Relaxed structures from a DFT study of CH3CH2OH adsorbed on Mo(110) precovered with 4.5 N(CH3)2 per nm²

They can include metastable forms and reference structures, such as a clean host or a free molecule. Learned potentials proposed many of the starting structures, and made any amorphous part.

A slab (C12H36Mo64N5O), relaxed in rev-vdW-DF2 with the first 32 atoms held:
118
Lattice="10.9074 0 0 -3.6358 10.2836 0 0 0 27.5" pbc="T T F"
Mo 0 0 6
Mo 2.727 0 6
Mo 5.454 0 6
Mo 8.181 0 6
Mo -0.909 2.571 6
Mo 1.818 2.571 6
Mo 4.545 2.571 6
Mo 7.272 2.571 6
Mo -1.818 5.142 6
Mo 0.909 5.142 6
Mo 3.636 5.142 6
Mo 6.363 5.142 6
Mo -2.727 7.713 6
Mo 0 7.713 6
Mo 2.727 7.713 6
Mo 5.454 7.713 6
Mo 0.909 1.285 8.226
Mo 3.636 1.285 8.226
Mo 6.363 1.285 8.226
Mo 9.089 1.285 8.226
Mo 0 3.856 8.226
Mo 2.727 3.856 8.226
Mo 5.454 3.856 8.226
Mo 8.181 3.856 8.226
Mo -0.909 6.427 8.226
Mo 1.818 6.427 8.226
Mo 4.545 6.427 8.226
Mo 7.272 6.427 8.226
Mo -1.818 8.998 8.226
Mo 0.909 8.998 8.226
Mo 3.636 8.998 8.226
Mo 6.363 8.998 8.226
Mo 7.249 2.579 10.438
Mo 3.656 5.134 10.449
Mo 6.378 5.133 10.444
Mo 5.444 7.729 10.443
Mo 8.165 7.724 10.449
Mo 1.78 2.608 10.482
Mo 4.509 2.602 10.472
Mo 9.98 2.595 10.479
Mo -1.791 5.113 10.465
Mo 0.944 5.105 10.497
Mo -0.025 7.727 10.465
Mo 2.701 7.742 10.485
Mo -3.624 10.271 10.46
Mo -0.88 10.256 10.489
Mo 1.842 10.267 10.457
Mo 4.571 10.268 10.459
Mo 0.926 1.304 12.546
Mo 3.636 1.314 12.528
Mo 6.341 1.293 12.518
Mo 9.104 1.262 12.527
Mo -0.883 6.422 12.526
Mo 1.815 6.409 12.543
Mo 4.532 6.435 12.54
Mo 7.273 6.428 12.509
Mo 5.465 3.828 12.673
Mo 8.132 3.868 12.661
Mo 3.662 8.943 12.688
Mo 6.378 9.001 12.672
Mo -1.777 9.053 12.682
Mo -0.086 3.868 12.941
Mo 2.725 3.878 12.944
Mo 0.94 9.012 12.887
N 4.378 4.133 14.527
N -0.589 8.871 14.513
N 2.503 9.191 14.516
N 1.299 3.659 14.617
N 9.087 3.763 14.576
H 4.323 6.314 14.62
H 6.358 1.063 14.658
H 1.237 1.509 14.726
H -0.619 6.737 14.704
H 9.361 1.655 14.816
H 8.428 5.754 14.905
O 7.006 9.165 14.932
H 6.749 10.121 14.86
H 3.224 0.63 14.993
H 2.332 7.155 15.044
H 4.455 2.113 15.141
C 4.594 5.407 15.217
H 1.186 5.695 15.155
C 6.377 0.135 15.274
C -0.816 7.658 15.292
C 1.318 2.408 15.376
C 8.957 2.538 15.363
C 4.643 3.111 15.548
C 8.598 4.825 15.469
H 5.646 5.511 15.54
C 2.499 8.127 15.523
C -0.651 9.962 15.484
H 7.899 2.343 15.612
C 1.233 4.712 15.635
H -1.853 7.628 15.672
H 7.372 0.103 15.761
H 5.252 8.408 15.751
H 2.253 2.293 15.947
H 5.7 3.15 15.885
H 7.631 4.527 15.92
H -1.66 10.042 15.934
C 6.31 8.522 16.03
H 5.616 0.292 16.064
H 0.486 2.368 16.099
H 3.949 5.499 16.116
H 6.753 7.517 16.094
H 3.46 8.075 16.073
H -0.137 7.588 16.166
H 9.512 2.603 16.323
H 0.336 4.592 16.271
H 2.114 4.674 16.303
H -1.607 5.031 16.303
H 1.713 8.302 16.28
H 0.067 9.796 16.311
H 4.012 3.273 16.446
H 9.673 0.024 17.23
C 6.475 9.3 17.319
H 7.535 9.403 17.591
H 5.954 8.782 18.139

A slab (C12H36Mo64N5O), relaxed in rev-vdW-DF2 with the first 32 atoms held:
118
Lattice="10.9074 0 0 -3.6358 10.2836 0 0 0 27.5" pbc="T T F"
Mo 0 0 6
Mo 2.727 0 6
Mo 5.454 0 6
Mo 8.181 0 6
Mo -0.909 2.571 6
Mo 1.818 2.571 6
Mo 4.545 2.571 6
Mo 7.272 2.571 6
Mo -1.818 5.142 6
Mo 0.909 5.142 6
Mo 3.636 5.142 6
Mo 6.363 5.142 6
Mo -2.727 7.713 6
Mo 0 7.713 6
Mo 2.727 7.713 6
Mo 5.454 7.713 6
Mo 0.909 1.285 8.226
Mo 3.636 1.285 8.226
Mo 6.363 1.285 8.226
Mo 9.089 1.285 8.226
Mo 0 3.856 8.226
Mo 2.727 3.856 8.226
Mo 5.454 3.856 8.226
Mo 8.181 3.856 8.226
Mo -0.909 6.427 8.226
Mo 1.818 6.427 8.226
Mo 4.545 6.427 8.226
Mo 7.272 6.427 8.226
Mo -1.818 8.998 8.226
Mo 0.909 8.998 8.226
Mo 3.636 8.998 8.226
Mo 6.363 8.998 8.226
Mo 2.708 0 10.445
Mo 8.163 0.014 10.441
Mo 4.561 2.553 10.445
Mo -0.006 7.717 10.449
Mo -3.626 10.273 10.45
Mo 1.831 10.273 10.436
Mo -0.888 2.557 10.455
Mo 1.783 2.586 10.482
Mo 7.232 2.595 10.471
Mo -1.779 5.125 10.483
Mo 3.684 5.12 10.492
Mo 0.887 5.158 10.469
Mo 6.317 5.162 10.483
Mo -2.712 7.702 10.452
Mo 2.762 7.697 10.473
Mo 5.432 7.721 10.479
Mo 3.614 1.284 12.533
Mo 9.075 1.309 12.519
Mo 2.752 3.86 12.539
Mo 8.166 3.86 12.531
Mo 1.838 6.403 12.537
Mo 0.888 8.983 12.538
Mo 6.4 8.994 12.535
Mo 7.295 6.418 12.553
Mo -1.808 8.98 12.596
Mo 0.95 1.283 12.682
Mo 6.395 1.28 12.671
Mo -0.952 6.42 12.715
Mo 3.598 9.039 12.656
Mo 0.001 3.837 12.891
Mo 5.443 3.845 12.935
Mo 4.509 6.496 12.932
N 5.749 2.194 14.519
N 0.337 2.288 14.502
N -0.349 5.332 14.504
N 4.114 8.162 14.54
H 3.703 1.418 14.615
H 9.229 1.485 14.634
N 5.153 5.25 14.604
H 1.678 6.034 14.682
H 6.231 8.575 14.723
H 7.093 6.18 14.787
H 8.666 4.543 14.995
H 2.031 8.089 14.988
H 7.653 2.87 15.143
H 2.251 2.985 15.056
H 3.217 4.562 15.089
H -0.608 8.814 15.129
C 4.638 1.534 15.215
C 10.133 1.702 15.25
C 0.765 5.862 15.294
C 5.264 8.704 15.269
C 6.312 5.673 15.394
C 6.796 2.318 15.542
C 1.392 2.479 15.507
C -1.402 5.055 15.485
C 2.989 8.279 15.487
H 5.107 9.771 15.494
H 4.917 0.526 15.566
C 4.126 4.909 15.594
H 10.443 0.754 15.723
H 0.482 6.807 15.789
H -2.597 9.546 15.817
H 7.15 1.321 15.874
H 1.738 1.509 15.91
H 6.793 4.823 15.9
H -1.781 5.988 15.943
H 2.947 9.303 15.903
H 9.77 2.38 16.047
H 4.302 2.117 16.096
H 1.084 5.143 16.073
O -0.631 8.93 16.116
H 3.863 5.785 16.213
H 6.008 6.388 16.177
H 5.415 8.188 16.239
H 4.484 4.118 16.277
H -1.017 4.416 16.304
H 3.094 7.585 16.346
H 6.41 2.838 16.442
H 1.019 3.081 16.36
H -2.424 7.907 16.479
C -2 8.932 16.52
C -2.089 9.474 17.931
H 1.931 0.221 17.979
H -3.133 9.474 18.281
H -1.494 8.856 18.619

A slab (C12H36Mo64N5O), relaxed in rev-vdW-DF2 with the first 32 atoms held:
118
Lattice="10.9074 0 0 -3.6358 10.2836 0 0 0 27.5" pbc="T T F"
Mo 0 0 6
Mo 2.727 0 6
Mo 5.454 0 6
Mo 8.181 0 6
Mo -0.909 2.571 6
Mo 1.818 2.571 6
Mo 4.545 2.571 6
Mo 7.272 2.571 6
Mo -1.818 5.142 6
Mo 0.909 5.142 6
Mo 3.636 5.142 6
Mo 6.363 5.142 6
Mo -2.727 7.713 6
Mo 0 7.713 6
Mo 2.727 7.713 6
Mo 5.454 7.713 6
Mo 0.909 1.285 8.226
Mo 3.636 1.285 8.226
Mo 6.363 1.285 8.226
Mo 9.089 1.285 8.226
Mo 0 3.856 8.226
Mo 2.727 3.856 8.226
Mo 5.454 3.856 8.226
Mo 8.181 3.856 8.226
Mo -0.909 6.427 8.226
Mo 1.818 6.427 8.226
Mo 4.545 6.427 8.226
Mo 7.272 6.427 8.226
Mo -1.818 8.998 8.226
Mo 0.909 8.998 8.226
Mo 3.636 8.998 8.226
Mo 6.363 8.998 8.226
Mo 1.787 2.584 10.449
Mo 7.256 2.584 10.445
Mo -1.802 5.127 10.441
Mo 5.444 7.727 10.45
Mo 4.511 2.603 10.487
Mo 9.963 2.602 10.47
Mo 0.945 5.114 10.486
Mo 3.665 5.128 10.453
Mo 6.398 5.115 10.478
Mo -0.026 7.727 10.455
Mo 2.697 7.743 10.486
Mo 8.157 7.724 10.46
Mo -0.88 10.257 10.484
Mo 1.845 10.27 10.459
Mo 4.569 10.268 10.461
Mo 7.274 10.267 10.455
Mo 0.925 1.291 12.53
Mo 3.641 1.296 12.529
Mo 6.348 1.284 12.527
Mo 9.075 1.291 12.536
Mo -0.896 6.425 12.526
Mo 1.817 6.428 12.529
Mo 4.532 6.438 12.545
Mo 7.283 6.417 12.522
Mo 5.454 3.828 12.686
Mo -0.001 3.888 12.684
Mo 3.655 8.941 12.703
Mo -1.796 9.049 12.672
Mo 6.361 9.013 12.679
Mo 8.183 3.843 12.879
Mo 2.729 3.863 12.897
Mo 0.913 9.002 12.895
N 1.165 3.619 14.509
N 4.285 4.107 14.508
N -0.652 8.814 14.514
N 2.453 9.159 14.522
H 1.293 1.459 14.61
H 4.238 6.284 14.631
H 6.33 1.023 14.692
H -0.872 6.656 14.663
H 6.644 10.186 14.824
N 8.174 3.831 14.913
H 2.225 7.119 15.015
O 6.902 9.235 14.96
H 3.176 0.56 15.064
H 4.345 2.071 15.061
H 1.047 5.648 15.073
H 7.706 5.873 15.147
H 8.624 1.786 15.169
C 1.076 2.354 15.239
C 4.389 5.365 15.25
C 6.289 0.095 15.304
C -0.939 7.592 15.264
C 4.461 3.059 15.521
C 0.97 4.656 15.529
C 2.404 8.08 15.512
C -0.735 9.883 15.514
H 0.082 2.224 15.7
H 5.371 5.456 15.742
H -1.959 7.637 15.686
H 5.073 8.621 15.726
C 8.373 2.679 15.768
C 7.975 4.994 15.755
H 7.245 0.047 15.859
H -1.76 9.965 15.925
H 5.478 0.256 16.04
H 1.835 2.296 16.045
H 5.47 3.11 15.976
H -0.03 4.57 15.998
H 3.606 5.44 16.03
C 6.129 8.646 16.034
H -0.231 7.438 16.103
H 6.483 7.607 16.105
H 3.348 7.996 16.087
H 1.6 8.261 16.25
H 3.723 3.173 16.341
H 1.722 4.562 16.339
H 8.884 5.238 16.345
H 7.468 2.453 16.372
H -0.054 9.68 16.365
H 9.195 2.861 16.493
H 7.164 4.814 16.492
H 9.615 0.159 17.241
C 6.325 9.401 17.334
H 7.383 9.412 17.632
H 5.742 8.924 18.137

A slab (C12H36Mo64N5O), relaxed in rev-vdW-DF2 with the first 32 atoms held:
118
Lattice="10.9074 0 0 -3.6358 10.2836 0 0 0 27.5" pbc="T T F"
Mo 0 0 6
Mo 2.727 0 6
Mo 5.454 0 6
Mo 8.181 0 6
Mo -0.909 2.571 6
Mo 1.818 2.571 6
Mo 4.545 2.571 6
Mo 7.272 2.571 6
Mo -1.818 5.142 6
Mo 0.909 5.142 6
Mo 3.636 5.142 6
Mo 6.363 5.142 6
Mo -2.727 7.713 6
Mo 0 7.713 6
Mo 2.727 7.713 6
Mo 5.454 7.713 6
Mo 0.909 1.285 8.226
Mo 3.636 1.285 8.226
Mo 6.363 1.285 8.226
Mo 9.089 1.285 8.226
Mo 0 3.856 8.226
Mo 2.727 3.856 8.226
Mo 5.454 3.856 8.226
Mo 8.181 3.856 8.226
Mo -0.909 6.427 8.226
Mo 1.818 6.427 8.226
Mo 4.545 6.427 8.226
Mo 7.272 6.427 8.226
Mo -1.818 8.998 8.226
Mo 0.909 8.998 8.226
Mo 3.636 8.998 8.226
Mo 6.363 8.998 8.226
Mo 2.707 0.013 10.44
Mo -0.889 2.559 10.445
Mo 1.839 2.558 10.436
Mo 6.358 5.133 10.443
Mo 2.725 7.714 10.45
Mo 5.436 0.022 10.489
Mo 8.148 0.033 10.489
Mo 10.875 0.025 10.47
Mo 7.304 2.53 10.502
Mo 4.545 2.558 10.492
Mo 0.919 5.15 10.472
Mo 3.624 5.151 10.471
Mo 9.083 5.152 10.463
Mo -2.715 7.695 10.461
Mo 0.021 7.707 10.452
Mo 5.472 7.703 10.451
Mo -0.015 3.825 12.521
Mo 8.17 3.804 12.548
Mo 5.497 3.857 12.549
Mo -1.815 9.021 12.527
Mo 3.611 9 12.548
Mo 6.38 8.978 12.54
Mo 4.626 6.428 12.55
Mo 0.909 8.953 12.559
Mo 0.917 1.236 12.665
Mo 3.586 1.38 12.663
Mo 2.748 3.959 12.697
Mo -0.918 6.348 12.68
Mo 1.777 6.444 12.677
Mo 7.315 6.493 12.702
Mo 6.295 1.247 12.925
Mo 9.066 1.27 12.915
N 4.662 1.336 14.539
N -0.232 1.358 14.496
N 2.465 5.428 14.485
N -2.222 6.447 14.461
H 4.417 8.968 14.492
N 7.668 0.833 14.583
H 4.611 5.827 14.577
H -0.288 3.484 14.68
H -1.886 8.551 14.745
H 8.508 4.353 14.812
H 4.888 3.43 14.881
H 0.921 9.502 14.883
H 6.962 9.571 14.981
H 0.433 5.248 15.075
C 3.665 5.886 15.184
C 4.048 9.777 15.189
C -0.005 2.581 15.262
C -2.045 7.619 15.327
C 4.364 0.184 15.4
C -0.051 0.255 15.445
C 4.466 2.532 15.374
H 7.354 2.784 15.354
C 8.523 5.308 15.37
C 1.415 5.45 15.519
H 1.052 2.668 15.569
H 3.391 2.725 15.562
H 3.537 6.914 15.572
H 3.067 9.492 15.599
H 3.302 0.186 15.712
C 7.571 1.772 15.712
H 1.001 0.19 15.789
H 7.578 5.386 15.945
H 3.9 5.225 16.048
H 1.364 6.452 15.992
H -1.149 7.494 15.969
H 7.989 7.793 15.982
H 4.788 9.718 16.008
H -1.547 5.241 16.097
H -0.634 2.63 16.176
H 4.983 0.19 16.321
H 10.231 0.392 16.346
H 8.507 1.78 16.297
H 1.625 4.712 16.321
H 6.766 1.465 16.403
H 4.967 2.431 16.357
H 5.56 7.348 16.701
C 5.647 7.404 17.797
O 6.479 8.547 18.042
H 6.154 6.478 18.131
H 3.757 8.427 18.085
H 3.656 6.649 18.214
C 4.278 7.528 18.445
H 6.604 8.628 19.002
H 4.368 7.596 19.541

A slab (C12H36Mo64N5O), relaxed in rev-vdW-DF2 with the first 32 atoms held:
118
Lattice="10.9074 0 0 -3.6358 10.2836 0 0 0 27.5" pbc="T T F"
Mo 0 0 6
Mo 2.727 0 6
Mo 5.454 0 6
Mo 8.181 0 6
Mo -0.909 2.571 6
Mo 1.818 2.571 6
Mo 4.545 2.571 6
Mo 7.272 2.571 6
Mo -1.818 5.142 6
Mo 0.909 5.142 6
Mo 3.636 5.142 6
Mo 6.363 5.142 6
Mo -2.727 7.713 6
Mo 0 7.713 6
Mo 2.727 7.713 6
Mo 5.454 7.713 6
Mo 0.909 1.285 8.226
Mo 3.636 1.285 8.226
Mo 6.363 1.285 8.226
Mo 9.089 1.285 8.226
Mo 0 3.856 8.226
Mo 2.727 3.856 8.226
Mo 5.454 3.856 8.226
Mo 8.181 3.856 8.226
Mo -0.909 6.427 8.226
Mo 1.818 6.427 8.226
Mo 4.545 6.427 8.226
Mo 7.272 6.427 8.226
Mo -1.818 8.998 8.226
Mo 0.909 8.998 8.226
Mo 3.636 8.998 8.226
Mo 6.363 8.998 8.226
Mo 2.706 0.013 10.441
Mo -0.888 2.559 10.445
Mo 1.838 2.558 10.435
Mo 6.359 5.133 10.443
Mo 2.724 7.714 10.45
Mo 5.436 0.022 10.489
Mo 8.148 0.033 10.488
Mo 10.875 0.025 10.47
Mo 7.304 2.53 10.501
Mo 4.545 2.558 10.491
Mo 0.919 5.15 10.474
Mo 3.623 5.151 10.471
Mo 9.084 5.152 10.463
Mo -2.714 7.694 10.461
Mo 0.022 7.707 10.453
Mo 5.472 7.703 10.45
Mo -0.012 3.824 12.521
Mo 8.172 3.804 12.548
Mo 5.496 3.856 12.549
Mo 4.626 6.428 12.549
Mo -1.814 9.02 12.526
Mo 3.609 9.001 12.548
Mo 6.382 8.976 12.537
Mo 0.908 8.952 12.562
Mo 0.916 1.235 12.667
Mo 3.584 1.381 12.662
Mo 2.749 3.96 12.699
Mo -0.92 6.35 12.684
Mo 1.778 6.444 12.68
Mo 7.314 6.49 12.7
Mo 6.295 1.247 12.921
Mo 9.066 1.27 12.915
N -0.233 1.349 14.504
N 4.663 1.337 14.532
N 2.476 5.43 14.487
N -2.234 6.425 14.467
H 4.428 8.964 14.473
N 7.667 0.828 14.576
H 4.622 5.829 14.579
H -0.283 3.472 14.691
H 8.504 4.324 14.794
H -1.915 8.521 14.777
H 4.9 3.431 14.875
H 0.921 9.504 14.879
H 6.958 9.561 14.976
H 0.447 5.228 15.076
C 3.679 5.888 15.188
C 4.033 9.766 15.167
C -0.003 2.569 15.274
C -2.083 7.586 15.347
C -0.055 0.241 15.447
C 4.37 0.186 15.399
C 4.477 2.534 15.368
H 7.333 2.769 15.361
C 8.511 5.274 15.36
C 1.426 5.442 15.52
H 1.055 2.653 15.579
H 3.403 2.731 15.559
H 3.557 6.915 15.577
H 3.047 9.479 15.556
H 3.307 0.19 15.71
C 7.565 1.758 15.714
H 0.996 0.177 15.795
H 7.563 5.342 15.931
H 3.914 5.226 16.049
H 1.361 6.443 15.991
H -1.206 7.458 16.016
H 7.925 7.743 15.977
H 4.752 9.698 16.006
H -1.562 5.202 16.09
H -0.631 2.617 16.188
H 4.989 0.196 16.317
H 10.218 0.381 16.345
H 8.507 1.778 16.288
H 4.981 2.428 16.348
H 1.644 4.707 16.324
H 6.777 1.431 16.413
H 2.071 8.229 17.374
H 4.528 7.961 17.836
H 3.614 6.557 18.45
C 2.476 8.399 18.384
O 2.641 9.82 18.484
C 3.777 7.638 18.572
H 1.713 8.047 19.104
H 3.006 10.021 19.363
H 4.188 7.804 19.581

A slab (C10H30Mo64N5), relaxed in rev-vdW-DF2 with the first 32 atoms held:
109
Lattice="10.9074 0 0 -3.6358 10.2836 0 0 0 27.5" pbc="T T F"
Mo 0 0 6
Mo 2.727 0 6
Mo 5.454 0 6
Mo 8.181 0 6
Mo -0.909 2.571 6
Mo 1.818 2.571 6
Mo 4.545 2.571 6
Mo 7.272 2.571 6
Mo -1.818 5.142 6
Mo 0.909 5.142 6
Mo 3.636 5.142 6
Mo 6.363 5.142 6
Mo -2.727 7.713 6
Mo 0 7.713 6
Mo 2.727 7.713 6
Mo 5.454 7.713 6
Mo 0.909 1.285 8.226
Mo 3.636 1.285 8.226
Mo 6.363 1.285 8.226
Mo 9.089 1.285 8.226
Mo 0 3.856 8.226
Mo 2.727 3.856 8.226
Mo 5.454 3.856 8.226
Mo 8.181 3.856 8.226
Mo -0.909 6.427 8.226
Mo 1.818 6.427 8.226
Mo 4.545 6.427 8.226
Mo 7.272 6.427 8.226
Mo -1.818 8.998 8.226
Mo 0.909 8.998 8.226
Mo 3.636 8.998 8.226
Mo 6.363 8.998 8.226
Mo 2.708 -0.001 10.447
Mo 8.165 0.015 10.441
Mo 4.561 2.555 10.445
Mo -0.007 7.719 10.448
Mo 1.831 10.273 10.437
Mo -0.886 2.558 10.456
Mo 1.784 2.587 10.481
Mo 7.233 2.595 10.471
Mo -1.779 5.125 10.483
Mo 3.684 5.121 10.491
Mo 0.887 5.159 10.467
Mo 6.317 5.162 10.483
Mo -2.711 7.704 10.455
Mo 2.763 7.698 10.471
Mo 5.432 7.722 10.479
Mo -3.622 10.271 10.453
Mo 3.617 1.288 12.53
Mo 9.076 1.311 12.52
Mo 2.749 3.864 12.54
Mo 8.165 3.858 12.53
Mo 1.838 6.405 12.532
Mo 0.889 8.986 12.535
Mo 6.403 8.994 12.536
Mo 7.29 6.416 12.553
Mo -1.806 8.982 12.611
Mo 0.955 1.285 12.682
Mo 6.397 1.282 12.671
Mo -0.956 6.415 12.702
Mo 3.601 9.041 12.654
Mo 0.003 3.837 12.895
Mo 5.442 3.846 12.935
Mo 4.507 6.497 12.932
N 5.756 2.194 14.524
N 0.348 2.288 14.506
N -0.365 5.342 14.506
N 4.114 8.165 14.539
H 3.706 1.445 14.62
H 9.254 1.458 14.643
N 5.145 5.25 14.605
H 1.656 6.049 14.692
H 6.231 8.584 14.729
H 7.088 6.173 14.784
H 8.647 4.559 14.989
H 2.032 8.104 14.972
H 7.668 2.856 15.14
H 2.266 2.981 15.051
H 3.201 4.587 15.095
C 4.643 1.54 15.219
C 10.158 1.681 15.256
C 0.731 5.902 15.292
C 5.262 8.707 15.272
C 6.306 5.67 15.393
C 6.807 2.312 15.544
C 1.399 2.496 15.51
C -1.424 5.072 15.481
C 2.987 8.28 15.483
H 5.102 9.773 15.498
H 4.92 0.523 15.552
C 4.118 4.915 15.597
H 10.489 0.73 15.713
H 0.439 6.873 15.733
H 7.155 1.312 15.875
H 1.729 1.53 15.941
H 6.784 4.819 15.899
H -1.806 6.011 15.929
H 2.954 9.302 15.909
H 4.322 2.117 16.11
H 9.793 2.345 16.064
H 1.034 5.224 16.115
H 3.873 5.79 16.226
H 6.007 6.388 16.175
H 5.413 8.189 16.24
H 1.028 3.125 16.344
H 4.469 4.115 16.274
H -1.046 4.436 16.307
H 3.082 7.576 16.334
H 6.428 2.836 16.445
